First-principles data

Q: What does r2SCAN+rVV10 give for YMnTe₃ in Pnma, no. 62?
A: The net magnetic moment is 0.81 μB per atom.

Q: What does r2SCAN+U+rVV10 give for Co2ClF3 in R-3m (remark: the magnetic order is undecided)?
A: The net magnetic moment is 1.00 μB per atom.

Q: What does r2SCAN+U give for Li₂WTcO₆ in R3, no. 146?
A: The bulk modulus is 83 GPa.

Task: estimate the r2SCAN+U result for Na₃CrO₄ in Pnma, no. 62.
Answer: density 2.60 g/cm³ and energy above competing phases -12 meV/atom

Q: What does DFT-r2SCAN give for NaSrNb₃Te₃O₁₈ in P-3m1, no. 164?
A: The net magnetic moment is 0.00 μB per atom.

Q: What does r2SCAN+rVV10 give for ScAg₃GaBi₃ in Pmm2, no. 25?
A: The formation energy is -0.09 eV per atom.

Task: estimate the DFT-r2SCAN result for HgCd₂Te₃ in Imm2, no. 44.
Answer: computed least direct gap 0.56 eV

Q: What does DFT-r2SCAN give for perovskite lanthanum rhodate?
A: The formation energy is -2.40 eV per atom.

Q: What does DFT-r2SCAN give for Co5Ga8 in P4/mmm?
A: The density is 7.94 g/cm³, the energy above competing phases is 25 meV/atom, the cohesive energy is 3.74 eV/atom and the states at Fermi level is 0.43 per eV per atom.

Task: estimate the r2SCAN+rVV10 result for vanadium dioxide(B) in C2/m, no. 12.
Answer: net magnetic moment 0.33 μB per atom

Q: What does linear response in r2SCAN give for Sc₃Ti₅N₈ in R-3m, no. 166?
A: The electron-phonon coupling λ in r2SCAN is 0.54.

Q: What does DFT-r2SCAN give for Rh₂FeAl in P4/mmm, no. 123?
A: The largest atomic moment is 3.43 μB, the magnetisation is 0.98 T, the size of the spin polarisation at Fermi level is 43 % and the lead of parallel spins over the best other order is 17 meV per magnetic atom.

Task: estimate the DFT-r2SCAN result for InGa2Ge3 in Cm.
Answer: formation energy 0.04 eV per atom

Task: estimate the DFT-r2SCAN result for Hf₅Co₈Rh₂In₅ in I4/m, no. 87.
Answer: largest atomic moment 1.42 μB, magnetisation 0.00 T, size of the spin polarisation at Fermi level 0.00 % and lead of parallel spins over the best other order -52 meV per magnetic atom

Task: estimate the r2SCAN+rVV10 result for KNaTiF₆ in P4/nmm, no. 129.
Answer: volume 15.5 Å³ per atom

Q: What does r2SCAN+rVV10 give for Mo₂Sb₃P₂ in Pmm2, no. 25?
A: The formation energy is -0.37 eV per atom.